crystal; symmetry; theory; result
Ac1 Ba1 Sb1; I4/mmm; r²SCAN+rVV10; volume 40.7 Å³ per atom
Ir1 Li1 S2; R-3m; r2SCAN; "density 6.78 g/cm³; energy above competing phases 63 meV/atom; cohesive energy 4.48 eV/atom"